Compound	Case	Theory	Remark	Packing density with the lowest energy per molecule (out of 3.43, 3.92 and 4.58) [molecules/nm²]
clean gold (111) surface	ordered monolayer of the phosphonic acid C11H23O3P (R-PO(OH)2 → RPO3H* + ½ H2, R = undec-10-enyl)	optB88-vdW on rev-vdW-DF2 geometries	this kind of calculation missed its lab check; without the herringbone reconstruction	4.58